Simulation summary

revPBE predicts that the (001) surface plane of wolframite nickel tungstate (thickness t = 9.9 Å) has a magnetic moment of 0.33 μB per atom.

DFT-PBEsol predicts that the (100) surface plane of Cu3KS2 (C2/m) (thickness t = 13.2 Å) has a mean distance to the nearest neighbour of 2.343 Å, a distance between the film's outermost nuclei of 12.50 Å and a shortest distance between two atoms of 2.113 Å.

DFT-PBEsol predicts that the point defect Cl_S in beta-Zr2N2S (1 out of 6) has a lattice constant a of 3.603 Å, a lattice constant c of 12.76 Å, a mean distance from the doped site to its 12 nearest neighbours of 2.989 Å and a change in volume per atom of 0.967 %.

DFT-PBEsol predicts that Zn2Mg2Te3Se (R3m) has a volume of 29.0 Å³ per atom.

SevenNet-l3i5 (machine-learned potential) predicts that Ga2Al2GeO8 (C2/m) has a shear modulus (Hill average) of 85.55 GPa, a Young's modulus (Hill average) of 217.3 GPa, a Poisson's ratio (Hill average) of 0.270, a longitudinal speed of sound in a polycrystal of 7.572 km/s, a transverse speed of sound in a polycrystal of 4.250 km/s and an elastic Debye temperature of 640.5 K.

As measured, InN (P63mc) has an electron affinity of 5.8 eV (approximate value). DFT-PBEsol gives the (10-10) surface plane of wurtzite indium nitride (P63mc) (thickness t = 6.1 Å) an electron affinity of 4.61 eV.

DFT-PBE predicts that the (010) surface of HfTi2N3 (C2/c) (4.6 Å film) has a work function of 3.22 eV.

DFT-PBEsol predicts that the (11-20) surface plane of Ca4SrS5 (R-3m) (thickness t = 4.0 Å) has a surface energy of 0.81 J/m².

PBEsol0 predicts that the point defect Vac_S[0] in Mo2STe3 (P3m1) (supercell size: 24 atoms) (remark: doubtful) has a net spin moment of the cell of 0.500 μB and a largest spin moment on one atom of 0.243 μB.

GFN1-xTB (tight binding) gives GaAlIn3N5 (Cm) a volume of 15.2 Å³ per atom.

DFT (r2SCAN) gives the point defect Nb_Mo in MoWO6 (P4mm) (1 out of 4) a lattice constant a of 5.325 Å, a lattice constant c of 4.012 Å, a mean distance from the doped site to its 5 nearest neighbours of 1.927 Å and a change in volume per atom of 1.091 %.

AM05 predicts that the point defect Vac_La[0] in Zn2Th3La (Fmm2) (supercell size: 24 atoms) has a density of states within about 0.4 eV of the Fermi level of 1.268 states/eV per atom.